First-principles data

According to r²SCAN+rVV10, monoclinic neodymium niobate (110) with a monoclinic magnesium metavanadate (001) overlayer has a work of separation of 1.26 J/m², a shortest distance across of 1.80 Å and an interface dipole of 1.89 eV.